r²SCAN+rVV10 run on FeV2Se5 (iron vanadium selenide) (Cmcm) finished: nearest neighbours (Fe–Se) = 2.32 Å, nearest neighbours (V–Se) = 2.50 Å
r2SCAN meta-GGA run on Nb6PtSb (niobium platinum antimonide) (Pm-3) finished: states at the Fermi level per eV per atom of its element (Nb 4d) = 1.50, states at the Fermi level per eV per atom of its element (Pt 5d) = 0.79, states at the Fermi level per eV per atom of its element (Sb 5s) = 0.039, states at the Fermi level per eV per atom of its element (Sb 5p) = 0.30
r2SCAN meta-GGA run on Fe5Si (Cmmm) finished: net moment = 2.08 μB per atom
r²SCAN+U run on MnV5(PO4)6 (P1) finished: electrons per atom (filled shells, O 2p) = 5.0, band centre from the valence band top (filled shells, O 2p) = -4.66 eV
r2SCAN meta-GGA run on ThTiO4 (thorium titanium oxide) (I4_1/amd) finished: energy of formation = -3.73 eV per atom
HSE06 hybrid DFT run on Tutton salt Rb2Ni(SeO4)2·6H2O finished: calculated least direct gap = 5.68 eV
r²SCAN+rVV10 run on BaBS3 (P1) finished: shear modulus = 13.0 GPa, Young's modulus = 34.1 GPa, Poisson ratio = 0.31, density = 3.24 g/cm³, hydrostatic bulk modulus = 29.4 GPa, universal anisotropy index = 2.0
r2SCAN meta-GGA run on Y4In2O (yttrium indium oxide) (I4/mmm) finished: interband ε2 (3 eV) = 6.9, interband ε2 (5 eV) = 6.9
r²SCAN+rVV10 run on Cs2KUSe4 (P2/m) finished: mean electron mass = 7.80 electron masses
r²SCAN+rVV10 run on Zn2MnTe3 (Cc) finished: electron mass (at 6° from a) = 1.1 m_e, electron mass (along b) = 1.3 m_e, electron mass (at 6° from the normal to the ab plane) = 1.8 m_e
r2SCAN meta-GGA run on Sc5SbSe4 (Immm) finished: electrons per atom (filled shells, Se 4p) = 4.8, band centre from the Fermi level (filled shells, Se 4p) = -5.22 eV
r2SCAN meta-GGA run on Sr-Rh-Zn compound SrRhZn (P4/nmm) finished: wavelength (dip in reflectance) = 650 nm, reflectance (dip in reflectance) = 40 %
r²SCAN+rVV10 run on Ag2AuAsSe4 (I-4) finished: states at the Fermi level = 0.015 per eV per atom
r2SCAN meta-GGA run on Sr-Au-Al compound SrAu4Al2 (I4/mmm) finished: width of hyperbolic range = 0.00 eV, mean interband ε2 from 800 to 2500 nm = 42
r2SCAN meta-GGA run on Sc-Rh compound Sc3Rh (Pnma) finished: unscreened plasma energy of free electrons = 1.83 eV, least unscreened plasma energy over polarisations = 1.71 eV, lowest plasmon = 11.77 eV, plasmonic quality −ε1/ε2 at 633 nm = 0.07, sunlight absorbed by an opaque piece = 47 %, daylight through a 10 nm film = 29 %
r2SCAN meta-GGA run on Hf-Pd-Zn compound Hf2Pd3Zn (P4mm) finished: mean interband ε2 from 800 to 2500 nm = 21
HSE06 hybrid DFT run on K4Nb2Si8O23 (P-1) finished: calculated least direct gap = 5.74 eV, calculated band gap with spin-orbit coupling = 5.74 eV
r2SCAN meta-GGA run on PuGe2 (I41/amd) finished: plasma frequency = 2.43 eV, rms Fermi velocity = 2.84 ×10⁵ m/s, resistivity times mean free path = 26.3 ×10⁻¹⁶ Ω m², lowest plasma frequency = 1.93 eV, highest plasma frequency = 3.20 eV, resistivity times mean free path along best axis = 16.3 ×10⁻¹⁶ Ω m²
r2SCAN meta-GGA run on Hf2V3Ge (hafnium vanadium germanide) (P6_3/mmc) finished: states at Fermi level with spin-orbit coupling = 0.50 per eV per atom
r²SCAN shifted to the HSE06 gap run on YCuSe2 (yttrium copper selenide) (P2_1/c) finished: calculated onset above band gap = 0.05 eV, onset of direct absorption at 10 per μm = 2.52 eV, direct absorption at 589 nm = 3.4 per μm, efficiency of an ideal solar cell 0.5 μm thick by direct absorption = 25.1 %
r2SCAN meta-GGA run on Sc-Fe-Ir compound Sc4FeIr3 (I4/mmm) finished: nearest neighbours (Sc–Ir) = 2.77 Å, nearest neighbours (Sc–Fe) = 2.79 Å
r2SCAN meta-GGA run on ordered Ba0.5Sr0.5ZnIn (P-3m1) finished: absorption of a small sphere in water (400 to 700 nm) = 23 μm²/μm³, absorption of a small sphere in water (700 to 1350 nm) = 5.1 μm²/μm³
r2SCAN meta-GGA run on CaScAlSiO6 (C2) finished: field gradient Vzz (Al) = -2.51 ×10²¹ V/m², field gradient's asymmetry (Al) = 0.43, quadrupole coupling size (Al) = 8.89 MHz, highest NQR line (Al) = 2.58 MHz, field gradient Vzz (Si) = -1.75 ×10²¹ V/m², field gradient's asymmetry (Si) = 0.39
r2SCAN meta-GGA run on Sc3Ga4 (Immm) finished: states at the Fermi level = 0.48 per eV per atom